Sb2Te3 (antimony tritelluride), atomically thin sheet | DFT-PBE (remark: without LO-TO splitting) | top optical phonon 170 cm⁻¹
cubic CoNiCuIn in #216 | DFT-PBEsol | density 9.587 g/cm³ | mean distance to the nearest neighbour 2.553 Å | lattice constant a 5.897 Å | mean distance from the In site to its 8 nearest neighbours 2.553 Å